DFT results

r²SCAN molecular dynamics gives a primary knock-on nitrogen atom in BN (hexagonal BN structure, bonded to 3 B, 192-atom cell at 0 K, at r2SCAN+rVV10's lattice, kicked about 3° off [10-10], 57° from pointing at a bonded neighbour, on a line that passes 0.1 Å from the B atom 2.9 Å ahead, one trajectory after a recoil of 32.6 eV) a number of vacant B sites left of 0.00, a number of vacant N sites left of 1, a number of atoms left out of place (interstitial, shifted or on another element's site) of 2, a number of atoms that took a like atom's site of 0.00 and a final distance of the struck atom from its site of 2.6 Å.